First-principles data

According to rev-vdW-DF2, the band of the antisymmetric deformation of CH3 bonded to C (2 modes per cell) at the reacting site after the step O-MoCl4* + BEt3 → O-MoEtCl3* + BEt2Cl (earlier: MoCl5 binds at O-H and loses Cl as HCl) on low-cristobalite SiO2(101) (single-silanol coverage: 4.9 nm⁻²) (supercell cross-section 1.6 nm²) (remark: not checked against measurements; the product may have lower forms) has an infrared intensity (per cell, field normal to the surface) of 0.0 km/mol.